reaction Ru(EtCp)(dmpd)* → Ru(dmpd)* + (EtCp)* on Ru(10-15) precovered with 5.9 CO per nm², 1.69 nm² cell, dmpd: 2,4-dimethylpentadienyl by r²SCAN+rVV10//rev-vdW-DF2 (remark: the same calculation in rev-vdW-DF2 missed its lab check on clean surfaces' barriers; no saddle was found on the path; the clean surface's value is doubtful; it binds differently on the clean surface) → energy of the proposed path's top less that on the clean surface, both relative to the gas 0.54 eV